Computed values

At the r²SCAN+rVV10 level, monoclinic VSbS4 (C2/m) shows an elastic constant C44 of 51.7 GPa, an elastic constant C55 of 34.0 GPa, an elastic constant C66 of 17.9 GPa, an elastic constant C15 of -15.2 GPa, an elastic constant C25 of -7.2 GPa and an elastic constant C35 of -42.3 GPa.
According to r2SCAN meta-GGA, tetragonal MnRu4Al5 (P4/mmm) has a worst-axis resistivity scaling figure of merit ρ0 × λ of 22.7 ×10⁻¹⁶ Ω m².
According to r²SCAN+U, monoclinic Cs2Mo3O(PO4)(P2O7)2 (P21/m) has a net magnetization of 0.0 μB/atom.
At the r²SCAN+U+rVV10 level, triclinic CrO(PO4) (P-1) shows a net magnetization of 0.1 μB/atom.